LDA run on AsSeCl [P3m1], +1.5% biaxial strain in the (0001) plane finished: volume = 22.9 Å³ per atom